Relaxed structures from a DFT study of ZrCl4 adsorbed on fluorinated bixbyite In2O3(111), with 10.1 F per nm²

They can include metastable forms and reference structures, such as a clean host or a free molecule. Learned potentials proposed many of the starting structures, and made any amorphous part.

A slab (Cl4F18In48O63Zr), relaxed in r2SCAN+rVV10 with the first 40 atoms held:
134
Lattice="14.3236 0 0 -7.1618 12.4046 0 0 0 30" pbc="T T F"
O -0.072 6.263 5
O 1.769 9.211 5
O -1.705 9.331 5
O 3.417 6.011 5.369
O -3.668 6.436 5.37
O 0.243 12.359 5.369
O 10.505 0.03 5.508
O 8.788 2.981 5.468
O 1.933 3.287 5.507
O 5.347 3.3 5.468
O 7.343 6.12 5.468
O 9.039 9.083 5.508
In -0.003 8.268 5.784
In 6.966 1.944 5.857
In 9.152 5.06 5.857
In 5.36 5.396 5.857
In -1.804 5.543 5.966
In 3.259 8.071 5.965
In -1.462 11.191 5.966
In 10.611 2.016 6.104
In 3.6 2.203 6.105
In 1.517 5.307 6.093
In 7.268 8.181 6.105
In -3.327 8.433 6.094
In 1.802 11.065 6.093
In 0.326 2.225 6.333
In -5.4 11.005 6.333
In 5.066 11.575 6.333
O 1.904 0.682 6.372
O 12.775 1.308 6.37
O 6.798 10.41 6.373
O 5.116 0.781 6.595
O 11.085 4.04 6.595
O 5.277 7.579 6.595
O -0.346 4.232 6.854
O 3.665 9.989 6.854
O -3.326 10.585 6.854
O 1.596 7.308 7.069
O -1.633 7.364 7.07
O 0.03 10.133 7.069
O 5.456 5.046 7.944
O 8.797 5.125 7.924
O 7.236 2.194 7.952
O 10.513 1.807 8.238
O 3.485 2.388 8.235
O 7.457 8.184 8.224
O -3.916 8.277 8.307
O 1.956 4.9 8.361
O 1.956 11.62 8.408
O 0.315 2.008 8.48
O -5.63 11.133 8.466
O 5.297 11.666 8.458
In 10.522 4.016 8.748
In 2.05 0.836 8.81
In 5.365 1.291 8.794
In 12.578 1.341 8.763
In 5.628 7.094 8.796
In 6.853 10.194 8.843
In 7.163 4.103 8.964
In 0.038 4.188 8.968
In -3.63 10.287 8.974
In 3.538 10.316 8.972
In 8.953 6.948 9.08
In 1.801 6.97 9.112
In -2.034 7.391 9.106
In 8.698 1.144 9.206
In 3.819 4.283 9.169
In 0.216 10.445 9.163
O -1.923 3.399 9.518
O 5.164 9.04 9.54
O -3.259 12.334 9.463
O -0.236 6.311 9.558
O -1.66 9.492 9.563
O 6.849 0.073 9.71
O 10.814 5.901 9.725
O 1.808 9.024 9.725
O 3.852 6.454 9.764
O 5.566 3.12 10.01
O 8.909 3.237 9.984
O 7.12 5.954 9.99
O 12.741 0.911 10.838
O 1.689 0.799 10.884
O 7.146 10.433 10.959
O 3.653 10.814 11.027
O 0.194 4.044 11.114
O 8.96 7.636 11.072
O -3.945 10.222 11.124
O 3.337 4.127 11.252
F 1.757 6.375 11.288
O 8.886 0.924 11.434
O -1.925 7.434 11.396
O 0.068 10.437 11.538
In -1.536 2.928 11.625
In -3.757 12.298 11.684
In -0.303 6.156 11.77
F 5.877 7.479 11.777
In -1.93 9.47 11.756
In 5.264 9.56 11.762
In -7.12 12.398 11.824
In 6.984 0.072 11.933
O 5.134 1.007 11.876
In 3.826 6.347 11.928
In -3.72 6.496 11.873
In 1.931 9.496 11.933
In 10.833 0.187 12.1
In 4.928 3.022 12.072
In 9.242 3.017 12.065
In 7.519 6.206 12.083
F -2.152 4.955 12.314
In 8.708 9.354 12.275
F 5.622 5.106 12.387
O 9.216 5.058 12.371
O 3.585 8.366 12.402
O 11.09 2.222 12.53
In 1.697 3.7 12.532
F 0.398 8.035 12.619
F 7.123 2.936 12.736
F 0.034 2.022 12.899
F 2.845 2.065 12.978
F -2.254 11.087 12.982
F -5.483 11.45 13.014
F 5.461 11.768 12.989
F -3.624 8.438 13.06
F 2.425 11.184 13.231
F 6.759 9.537 13.263
F 0.351 5.065 13.464
F 2.972 5.233 13.501
F 8.257 7.58 13.49
F 9.111 2.762 14.303
Cl 7.202 0.356 14.436
Cl 4.85 2.971 14.694
Zr 7.281 2.869 15.047
Cl 7.345 5.256 15.028
Cl 7.475 2.412 17.316

A slab (Cl4F18In48O63Zr), relaxed in r2SCAN+rVV10 with the first 40 atoms held:
134
Lattice="14.3236 0 0 -7.1618 12.4046 0 0 0 30" pbc="T T F"
O -0.072 6.263 5
O 1.769 9.211 5
O -1.705 9.331 5
O 3.417 6.011 5.369
O -3.668 6.436 5.37
O 0.243 12.359 5.369
O 10.505 0.03 5.508
O 8.788 2.981 5.468
O 1.933 3.287 5.507
O 5.347 3.3 5.468
O 7.343 6.12 5.468
O 9.039 9.083 5.508
In -0.003 8.268 5.784
In 6.966 1.944 5.857
In 9.152 5.06 5.857
In 5.36 5.396 5.857
In -1.804 5.543 5.966
In 3.259 8.071 5.965
In -1.462 11.191 5.966
In 10.611 2.016 6.104
In 3.6 2.203 6.105
In 1.517 5.307 6.093
In 7.268 8.181 6.105
In -3.327 8.433 6.094
In 1.802 11.065 6.093
In 0.326 2.225 6.333
In -5.4 11.005 6.333
In 5.066 11.575 6.333
O 1.904 0.682 6.372
O 12.775 1.308 6.37
O 6.798 10.41 6.373
O 5.116 0.781 6.595
O 11.085 4.04 6.595
O 5.277 7.579 6.595
O -0.346 4.232 6.854
O 3.665 9.989 6.854
O -3.326 10.585 6.854
O 1.596 7.308 7.069
O -1.633 7.364 7.07
O 0.03 10.133 7.069
O 7.244 2.201 7.918
O 5.458 5.064 7.94
O 8.796 5.166 7.927
O 10.554 1.805 8.212
O 3.454 2.378 8.213
O 1.933 4.906 8.339
O 7.465 8.179 8.256
O 1.963 11.612 8.339
O -3.937 8.283 8.382
O 0.313 2 8.494
O -5.613 11.148 8.502
O 5.329 11.667 8.478
In 5.367 1.288 8.74
In 2.064 0.854 8.845
In 12.585 1.349 8.78
In 10.506 4.027 8.757
In 5.619 7.088 8.802
In 7.174 4.087 8.947
In 6.89 10.195 8.89
In 0.028 4.179 8.978
In -3.585 10.288 8.992
In 3.542 10.332 8.962
In 8.731 1.145 9.103
In 3.787 4.301 9.123
In 1.783 6.986 9.109
In -2.046 7.382 9.111
In 8.925 6.961 9.203
In 0.225 10.475 9.15
O -0.242 6.293 9.538
O 5.189 9.055 9.527
O -3.226 12.332 9.489
O -1.943 3.404 9.551
O -1.617 9.488 9.582
O 6.85 0.106 9.674
O 1.808 9.053 9.712
O 10.758 5.911 9.763
O 3.821 6.479 9.751
O 5.493 3.109 9.893
O 8.909 3.221 9.942
O 7.122 5.917 9.997
O 1.815 0.901 10.948
O 12.791 0.93 10.876
O 3.689 10.797 11.022
O 0.182 4.034 11.126
O 7.215 10.377 11.09
O 9.079 0.811 11.167
O 3.286 4.155 11.192
O -3.857 10.197 11.159
F 1.708 6.495 11.304
O -1.949 7.386 11.329
O 8.824 7.559 11.38
O 0.119 10.534 11.531
In -1.573 2.939 11.676
F 5.823 7.363 11.678
In 5.26 9.489 11.698
In -3.619 12.289 11.687
In 0.126 0.029 11.815
In -0.326 6.142 11.76
In -1.781 9.409 11.793
In 7.14 0.18 11.877
In 4.938 3.076 11.95
In 3.766 6.374 11.95
In 10.605 6.415 11.924
In 1.943 9.558 11.914
O 5.239 1.054 12.018
F 7.055 3.568 12.043
In 10.905 0.172 12.093
In 9.126 2.879 12.063
In 7.425 5.92 12.092
F -2.136 4.938 12.372
O 9.279 4.934 12.385
O 3.554 8.396 12.383
In -5.432 9.416 12.375
In 1.702 3.706 12.548
O 11.045 2.203 12.607
F 5.35 5.11 12.648
F 0.226 8.152 12.564
F 0.107 2.043 12.918
F 5.55 11.656 12.929
F -2.178 11.051 12.987
F -5.383 11.628 12.976
F -3.485 8.281 13.08
F 3.171 2.406 13.216
F 2.357 11.285 13.199
F 7.903 1.537 13.319
F 6.582 9.123 13.348
F 0.299 5.075 13.458
F 2.837 5.287 13.488
Cl 7.532 6.337 14.503
Cl -5.418 9.416 14.888
F 4.844 7.747 14.992
Zr 6.468 8.621 15.45
Cl 5.638 10.757 15.983
Cl 7.072 7.821 17.571
